- Ti2Cu3Ru [Cmmm]: GGA-PBEsol formation energy -0.16 eV/atom
- Rb2Na3Br5 [C2/m]: PET-OMat-S+D3(BJ) (machine-learned potential) formation energy -1.87 eV/atom
- Pb5Ge2Sn3 [Imm2]: N12 formation energy 0.28 eV/atom
- ZnAl2Se4 [R-3m]: MS1 (remark: doubtful: it includes the strain energy of another functional's geometry) formation energy -0.78 eV/atom
- Ba4MgZn3Ge4 [Imm2]: r²SCAN (remark: doubtful: it includes the strain energy of another functional's geometry) formation energy -0.57 eV/atom
- LiLa2CuO2S2 [P-4m2]: vdW-DF-C09 formation energy -2.48 eV/atom
- CrPt4NiP [P4/mmm]: r²SCAN formation energy -0.37 eV/atom
- PtCo3Ga4 [R3], moments aligned ferromagnetically: SOGGA (remark: doubtful: it includes the strain energy of another functional's geometry) formation energy -0.36 eV/atom
- ZrPt6Ag [P4/mmm]: vdW-DF (remark: doubtful: it includes the strain energy of another functional's geometry) formation energy -0.51 eV/atom
- AgNiI4 [C2]: SOGGA11 (remark: doubtful: it includes the strain energy of another functional's geometry) formation energy 0.22 eV/atom
- Cu2HgGeS4 [P1]: r²SCAN formation energy -0.30 eV/atom
- CoAlY [Pnma]: r²SCAN formation energy -0.39 eV/atom
- TaNb2Cr4Mo [Pmmm]: optB86b-vdW (remark: doubtful: it includes the strain energy of another functional's geometry) formation energy 0.12 eV/atom
- Ba2ZnO3 [P-3m1]: GGA-PBEsol formation energy -2.02 eV/atom
- Ti3Cr2 [I4/mmm]: optB88-vdW (remark: doubtful: it includes the strain energy of another functional's geometry) formation energy 0.06 eV/atom
- Li3NbO4 [I-42m]: RPA@r²SCAN formation energy -2.54 eV/atom
- PdPt3Si4 [Cc]: rMS-RPBEl (remark: doubtful: it includes the strain energy of another functional's geometry) formation energy -0.66 eV/atom
- Sr2ZrPbO6 [R3]: r²SCAN (remark: doubtful) formation energy -2.75 eV/atom
- C4H11NO2S [Pmn21]: r²SCAN+D3(BJ) formation energy -0.41 eV/atom
- BaCaMg4Bi4 [Cmmm]: r²SCAN formation energy -0.65 eV/atom
- SrCa2NP [P4/mmm]: PBEsol+D3(BJ) formation energy -1.11 eV/atom
- Sr4CuAuSb2 [P4/mmm]: HSE formation energy -0.81 eV/atom
- K2Se5 [C2/m]: GGA-PBEsol formation energy -0.59 eV/atom
- Mg5Ir6Al [Immm]: r²SCAN+SOC formation energy -0.43 eV/atom